Calculated properties

We ran DFT (PBEsol) on platinum cluster containing 4 atoms, supported on rhodium(111) (without surface reaction) (remark: the same calculation in r2SCAN+rVV10 missed its lab check; a larger cell may hold a lower, longer shape) and found that its energy of the heaped or upright form relative to the flat-lying form is 1.01 eV. When a pair made of a fluorine-for-oxygen substitution and a fluorine-for-oxygen substitution in α-alumina (R3̄c) (charge +1, spin 1/2, about C2 symmetry, nucleus: Al with 4 O at 1.80 to 1.99 Å, with the most spin, mean of 2 alike) is calculated with DD-PBE0 on HSE06 geometries (remark: this charge is never the stable one), the quadrupole coupling constant CQ(²⁷Al) is -2.00 MHz and the net spin within the atom's Voronoi cell is 0.231 electrons. When the gas-phase reaction Rh(hfac)(CO)₂ + H₂O → RhH(hfac)(OH)(CO)₂ (hfac: hexafluoroacetylacetonate) is calculated with r2SCAN-D4//ωB97X-D3(BJ) (remark: the same calculation in ωB97M-V missed its lab check on transition metals' reaction enthalpies), the reaction enthalpy ΔHr (298 K) is 83.1 kJ/mol. When the band of the bend of OH bonded to Si (mixed with the Si-O stretch of OH bonded to Si; motion of the slab's own bonds; one mode per cell) at the reacting site before the step O-MoCl4* + H2S → O-MoCl3(SH)* + HCl (earlier: MoCl5 binds at O-H and loses Cl as HCl) on α-cristobalite SiO₂(101) surface with 4.9 single silanol groups per nm² (computational cell 1.6 nm² in area) is calculated with DFT (PBEsol) (remark: such values missed their lab check in r2SCAN+rVV10), the harmonic vibrational frequency is 981 cm-1.